First-principles data

PuTl3 (space group Pm-3m), +3% biaxial strain in the (111) plane by PBEsol (remark: doubtful) -> energy relative to the unstrained cell 15.10 meV/atom
AuHfZn4 (space group P6/mmm), uniaxial strain ∥ [0001]: -2.4%, transverse dimensions constant by MACE-MPA-0 (machine-learned potential) -> energy relative to the unstrained cell 4.540 meV/atom, uniaxial stress, positive in tension -3.906 GPa
CoGa2Hf (space group Cmcm), biaxial ε∥ = +1%, (100) plane by PET-OMat-S (machine-learned potential) -> energy relative to the unstrained cell 1.572 meV/atom, mean in-plane stress, positive in tension 1.652 GPa
Co2Ta (space group Fd-3m), biaxial ε∥ = +1.5%, (001) plane by MS0 (remark: doubtful) -> energy relative to the unstrained cell 4.804 meV/atom, mean in-plane stress, positive in tension 3.831 GPa
β-cristobalite silicon dioxide (space group I-42d), shear strain of +6.75% between the [100] and [001] directions by PBEsol -> energy relative to the unstrained cell 5.428 meV/atom, shear stress 1.898 GPa
kesterite-type CZTSe, biaxial ε∥ = +0.75%, (110) plane by PET-OMat-S+D3(BJ) (machine-learned potential) -> energy relative to the unstrained cell 0.870 meV/atom, mean in-plane stress, positive in tension 0.803 GPa
C3H3BrN2O3 (space group P2_1/m), biaxial ε∥ = +0.5%, (100) plane by r2SCAN+D3(BJ) -> energy relative to the unstrained cell 0.052 meV/atom, mean in-plane stress, positive in tension 0.152 GPa
In3Al2P2N2As (space group Pm), +3% uniaxial strain along [001] by SG4 -> energy relative to the unstrained cell 6.390 meV/atom, uniaxial stress, positive in tension 3.632 GPa
Al2BiIn8P8Sb (space group Pm), biaxial ε∥ = -2%, (010) plane by PBEsol -> energy relative to the unstrained cell 6.438 meV/atom, mean in-plane stress, positive in tension -2.139 GPa
Ba2F6Zn (space group I4/mmm), biaxially strained by -3% in the (110) plane, cell otherwise fixed by r2SCAN -> energy relative to the unstrained cell 15.30 meV/atom, mean in-plane stress, positive in tension -5.193 GPa
stannite Cu2ZnGeSe4 (space group I-42m), +3% uniaxial strain along [110] by PBEsol -> energy relative to the unstrained cell 4.364 meV/atom, uniaxial stress, positive in tension 2.189 GPa
TiNb15 (space group Pm-3m), +0.8% biaxial strain in the (110) plane by PET-OMAD-S (machine-learned potential) -> energy relative to the unstrained cell 0.626 meV/atom, mean in-plane stress, positive in tension 0.736 GPa
Al5NbTi2 (space group I4/mmm), shear strain of +6.75% between the [100] and [001] directions by PET-OMat-S (machine-learned potential) -> energy relative to the unstrained cell 21.93 meV/atom, shear stress 6.368 GPa
Ge4SSeSn4Te6 (space group P-1), biaxial ε∥ = +1.2%, (001) plane by PBEsol -> energy relative to the unstrained cell 2.504 meV/atom, mean in-plane stress, positive in tension 1.278 GPa
C2UV (space group Pnma), uniaxial strain ∥ [001]: +2.25%, transverse dimensions constant by PET-OMat-S (machine-learned potential) -> energy relative to the unstrained cell 7.416 meV/atom, uniaxial stress, positive in tension 8.813 GPa
Ge2Ni3Ti (space group P6_3/mmc), under uniaxial strain of -0.8% in the [0001] direction by SevenNet-0 (machine-learned potential) -> energy relative to the unstrained cell 0.280 meV/atom, uniaxial stress, positive in tension -0.896 GPa
rutile-type ruthenium(IV) oxide, biaxial ε∥ = -0.5%, (110) plane by GFN1-xTB (tight binding) -> energy relative to the unstrained cell 0.562 meV/atom, mean in-plane stress, positive in tension -1.725 GPa
Ru3Pt2Ag (space group Cm), +1% biaxial strain in the (001) plane, other dimensions held by PET-OMAD-S (machine-learned potential) -> energy relative to the unstrained cell 5.102 meV/atom, mean in-plane stress, positive in tension 5.499 GPa
CsHgN3O6 (space group R3), biaxially strained by -4.5% in the (0001) plane, cell otherwise fixed by r2SCAN -> energy relative to the unstrained cell 18.43 meV/atom, mean in-plane stress, positive in tension -4.198 GPa
AsBa4Mg4O2P3 (space group Amm2), biaxial ε∥ = -3%, (010) plane by PBEsol (remark: doubtful: two programs disagree under PBEsol) -> energy relative to the unstrained cell 17.81 meV/atom
FeIr4 (space group C2/m), -3% biaxial strain in the (001) plane, other dimensions held by PET-OMat-S (machine-learned potential) -> energy relative to the unstrained cell 69.88 meV/atom, mean in-plane stress, positive in tension -28.66 GPa
φ-AgIn2 (space group I4/mcm), +1% uniaxial strain along [110] by PBEsol (remark: doubtful: the k-mesh, or the interpolation on it, may be too coarse) -> energy relative to the unstrained cell 0.010 meV/atom, uniaxial stress, positive in tension 0.132 GPa
tetragonal strontium tungstate, under uniaxial strain of -1.5% in the [110] direction by PET-OMat-S (machine-learned potential) -> energy relative to the unstrained cell 0.917 meV/atom, uniaxial stress, positive in tension -1.276 GPa
Hg2S6SeTeZn6 (space group Imm2), biaxial ε∥ = -0.8%, (001) plane by PET-OMat-S (machine-learned potential) -> energy relative to the unstrained cell 0.651 meV/atom, mean in-plane stress, positive in tension -0.560 GPa